aluminum nitride AlN (space group #186), N knock-on, wurtzite, coordinated by 4 Al, 192-atom supercell at 0 K, recoil direction about 3° from [000-1] and 3° from the direction to a bonded neighbor, impact parameter 0.1 Å with the Al atom 1.9 Å ahead, single trajectory at a recoil energy of 117 eV by r²SCAN molecular dynamics -> excess potential energy over the defect-free crystal at t = 25.8 fs 39.48 eV, excess potential energy over the defect-free crystal at t = 38.68 fs 67.97 eV, excess potential energy over the defect-free crystal at t = 58.77 fs 79.09 eV, excess potential energy over the defect-free crystal at t = 88.09 fs 68.45 eV, excess potential energy over the defect-free crystal at t = 130.71 fs 52.06 eV, excess potential energy over the defect-free crystal at t = 196.79 fs 46.23 eV
Si (space group #227), Si knock-on, PKA bonded to 4 Si, 144-atom supercell, T = 0 K, recoil about 3° off [210] and 38° from the direction to a bonded neighbor, impact parameter 1.4 Å with the Si atom 3.6 Å ahead, single trajectory at a PKA energy of 17.2 eV by r²SCAN molecular dynamics -> excess potential energy over the defect-free crystal at t = 4.18 fs 1.42 eV, excess potential energy over the defect-free crystal at t = 5.26 fs 2.19 eV, excess potential energy over the defect-free crystal at t = 7.51 fs 4.00 eV, excess potential energy over the defect-free crystal at t = 11.25 fs 5.87 eV, excess potential energy over the defect-free crystal at t = 16.88 fs 5.48 eV, excess potential energy over the defect-free crystal at t = 24.44 fs 6.96 eV
magnesium oxide MgO (space group #225), O knock-on, PKA coordinated by 6 Mg, 184-atom supercell, 0 K, recoil direction [0.59 -0.85 -1], 46° from the direction to a bonded neighbor, impact parameter 0.8 Å with the Mg atom 3.5 Å ahead, single trajectory, PKA energy 35.7 eV by r2SCAN meta-GGA (remark: not checked against measurements) -> max. PE over trajectory frames (perfect lattice taken as zero) 27.37 eV